DFT results

At the DFT-r2SCAN level, an O atom (bonded to 1 In and 3 Zn; 3.67 Å from the defect) at an O vacancy holding two H (charge 0; as two H on metals; the missing O was bonded to 4 In; nearest metals In at 2.2 Å, In at 2.3 Å, In at 2.4 Å, In at 2.8 Å and Zn at 3.0 Å) in amorphous oxide with a metal composition of In:Ga:Zn = 2:1:3 (remark: such values missed their lab check; a learned potential made the glass) shows a quadrupole coupling C_Q of ¹⁷O of -2.66 MHz and a field-gradient asymmetry η of 0.43.
At the LAK on r2SCAN geometries level, an O atom (bonded to 2 In and 1 Ga; 3.83 Å from the defect) at interstitial H (charge +1; as a hydroxyl; nearest metals Ga at 2.4 Å, Ga at 2.5 Å, Ga at 3.2 Å, Ga at 3.2 Å and In at 3.5 Å) in amorphous oxide with a metal composition of In:Ga:Zn = 2:3:1 (remark: such values missed their lab check; a learned potential made the glass; includes a lasting rearrangement of the glass) shows a quadrupole coupling C_Q of ¹⁷O of 4.17 MHz.
According to DFT-r2SCAN, an O atom (bonded to 3 In and 1 Ga; 3.65 Å from the defect) at interstitial H (charge -1; as a hydroxyl; nearest metals In at 2.7 Å, In at 2.9 Å, Ga at 3.1 Å, Ga at 3.2 Å and In at 3.2 Å) in amorphous oxide with a metal composition of In:Ga:Zn = 1:2:1 (remark: such values missed their lab check; a learned potential made the glass; metals trap two of the electrons, and in HSE06 such forms are almost never as stable as charge +1; includes a lasting rearrangement of the glass) has a quadrupole coupling C_Q of ¹⁷O of -4.27 MHz and a field-gradient asymmetry η of 0.78.
According to DFT-r2SCAN, an O atom (bonded to 3 Ga and 1 Zn at 1.91 to 2.04 Å) in amorphous Ga-Zn oxide (Ga:Zn = 1:1) (defect-free, quenched sample 3) (remark: such values missed their lab check; a learned potential made the glass) has a quadrupole coupling C_Q of ¹⁷O of 1.11 MHz and a field-gradient asymmetry η of 0.48.
At the DFT-r2SCAN level, an O atom (bonded to 5 In; 2.58 Å from the defect) at an O vacancy holding two H (charge 0; as two H on metals; the missing O was bonded to 3 In; nearest metals In at 2.2 Å, In at 2.3 Å, In at 2.4 Å, In at 3.2 Å and In at 3.2 Å) in amorphous In2O3 (remark: such values missed their lab check; a learned potential made the glass) shows a quadrupole coupling C_Q of ¹⁷O of 1.00 MHz and a field-gradient asymmetry η of 0.45.
At the LAK on r2SCAN geometries level, an O atom (of a hydroxyl; neighbours Ga at 1.90 Å (which has 4 O), Ga at 2.05 Å (5 O); H at 0.984 Å; 0.98 Å from the defect) at interstitial H (charge +1; as a hydroxyl; nearest metals Ga at 2.4 Å, Ga at 2.4 Å, Ga at 2.8 Å, Zn at 3.0 Å and Ga at 3.1 Å) in amorphous oxide with a metal composition of In:Ga:Zn = 1:4:1 (remark: such values missed their lab check; a learned potential made the glass) shows a quadrupole coupling C_Q of ¹⁷O of -5.75 MHz and a field-gradient asymmetry η of 0.66.
At the LAK on r2SCAN geometries level, an O atom (bonded to 3 In and 1 Zn; 2.72 Å from the defect) at interstitial H (charge -1; as H on metal; nearest metals Zn at 1.9 Å, In at 2.0 Å, Zn at 2.1 Å, Zn at 2.8 Å and In at 3.3 Å) in non-crystalline In-Zn oxide of metal composition In:Zn = 2:1 (remark: such values missed their lab check; a learned potential made the glass; usually not the lowest form at this charge) shows a quadrupole coupling C_Q of ¹⁷O of -2.04 MHz.
At the DFT-r2SCAN level, an O atom (bonded to 1 Ga and 3 Zn; 2.95 Å from the defect) at an O vacancy (charge 0; the missing O was bonded to 1 Ga and 2 Zn; nearest metals Ga at 1.5 Å, Zn at 1.5 Å, Zn at 1.9 Å, Ga at 3.0 Å and Zn at 3.3 Å) in amorphous Ga-Zn oxide (Ga:Zn = 1:2) (remark: such values missed their lab check; a learned potential made the glass) shows a quadrupole coupling C_Q of ¹⁷O of -1.31 MHz and a field-gradient asymmetry η of 0.31.
At the LAK on r2SCAN geometries level, an O atom (bonded to 4 In; 3.97 Å from the defect) at an O vacancy holding one H (charge +1; as H on metal; the missing O was bonded to 2 In and 1 Ga; nearest metals Ga at 1.9 Å, In at 2.1 Å, In at 2.7 Å, In at 3.3 Å and In at 3.5 Å) in non-crystalline In-Ga oxide of metal composition In:Ga = 2:1 (remark: such values missed their lab check; a learned potential made the glass) shows a quadrupole coupling C_Q of ¹⁷O of 3.01 MHz.
According to HSE06 on r2SCAN geometries, an O atom (bonded to 3 In and 1 Ga; 2.72 Å from the defect) at an O vacancy holding one H (charge +1; as H on metal; the missing O was bonded to 3 In and 1 Ga; nearest metals Ga at 1.8 Å, In at 2.2 Å, In at 2.3 Å, In at 2.8 Å and Ga at 3.4 Å) in non-crystalline In-Ga oxide of metal composition In:Ga = 3:1 (remark: such values missed their lab check; a learned potential made the glass) has a quadrupole coupling C_Q of ¹⁷O of 2.38 MHz.
According to HSE06 on r2SCAN geometries, an O atom (bonded to 4 Zn; 3.68 Å from the defect) at an O vacancy holding two H (charge +2; as one H on metal and a hydroxyl; the missing O was bonded to 3 In and 1 Zn; nearest metals Zn at 1.9 Å, In at 2.1 Å, In at 2.2 Å, Ga at 3.7 Å and In at 3.8 Å) in amorphous oxide with a metal composition of In:Ga:Zn = 2:1:2 (remark: such values missed their lab check; a learned potential made the glass) has a quadrupole coupling C_Q of ¹⁷O of -1.60 MHz.
At the DFT-r2SCAN level, an O atom (bonded to 1 In, 1 Ga and 1 Zn; to 1 In, 1 Ga and 2 Zn without the defect; 2.44 Å from the defect) at an O vacancy holding one H (charge +1; as H on metal; the missing O was bonded to 1 In and 2 Zn; nearest metals Zn at 1.9 Å, Zn at 1.9 Å, In at 2.8 Å, Ga at 3.2 Å and Ga at 3.4 Å) in amorphous oxide with a metal composition of In:Ga:Zn = 1:1:2 (remark: such values missed their lab check; a learned potential made the glass) shows a quadrupole coupling C_Q of ¹⁷O of 4.67 MHz and a field-gradient asymmetry η of 0.74.
According to LAK on r2SCAN geometries, an O atom (bonded to 4 Zn; 3.09 Å from the defect) at an O vacancy with one H 4.0 Å away (charge +1; as H on metal; the missing O was bonded to 1 In and 2 Zn; the metals nearest to the vacant site are Zn at 1.8 Å, In at 2.2 Å, Zn at 2.3 Å, In at 2.8 Å and Ga at 3.1 Å) in a-InGaZnO4 (cooling rate 270 K/ps) (remark: such values missed their lab check; a learned potential made the glass; includes a lasting rearrangement of the glass) has a quadrupole coupling C_Q of ¹⁷O of 3.77 MHz.
According to DFT-r2SCAN, an O atom (bonded to 2 Ga and 1 Zn; 1.65 Å from the defect) at interstitial H (charge -1; as a hydroxyl; nearest metals Ga at 2.5 Å, Zn at 2.5 Å, Ga at 2.5 Å, Ga at 2.7 Å and Ga at 2.8 Å) in non-crystalline Ga-Zn oxide of metal composition Ga:Zn = 2:1 (remark: such values missed their lab check; a learned potential made the glass; metals trap two of the electrons) has a quadrupole coupling C_Q of ¹⁷O of -4.24 MHz and a field-gradient asymmetry η of 0.44.
According to DFT-r2SCAN, an O atom (bonded to 3 Ga; 2.69 Å from the defect) at interstitial H (charge -1; as H on metal; nearest metals Ga at 1.6 Å, Ga at 2.3 Å, Ga at 2.4 Å, Ga at 2.9 Å and In at 3.2 Å) in non-crystalline In-Ga oxide of metal composition In:Ga = 1:5 (remark: such values missed their lab check; a learned potential made the glass; usually not the lowest form at this charge) has a quadrupole coupling C_Q of ¹⁷O of 6.68 MHz and a field-gradient asymmetry η of 0.11.
According to HSE06 on r2SCAN geometries, an O atom (bonded to 4 Zn; 2.62 Å from the defect) at an O vacancy holding two H (charge 0; as two H on metals; the missing O was bonded to 1 In and 3 Zn; nearest metals Zn at 1.8 Å, In at 1.8 Å, Zn at 2.2 Å, Zn at 2.7 Å and In at 3.2 Å) in non-crystalline In-Zn oxide of metal composition In:Zn = 1:2 (remark: such values missed their lab check; a learned potential made the glass) has a quadrupole coupling C_Q of ¹⁷O of -1.72 MHz.